DFT results

zinc-blende InP [F-43m], O on P's site next to P on In's site, charge +1, atom: P with 3 P at 2.25 Å, part of the defect by DFT-r2SCAN -> QTAIM atomic charge of P in the ground state 0.06 e, change in P Bader charge relative to the perfect crystal 0.88 e
zinc-blende GaP [F-43m], substitutional rhenium impurity at the gallium site, charge 0, atom: P with 1 Re at 2.29 Å and 3 Ga at 2.38 to 2.39 Å, 2.3 Å from the defect by DFT-r2SCAN -> QTAIM atomic charge of P in the ground state -0.67 e, change in P Bader charge relative to the perfect crystal 0.13 e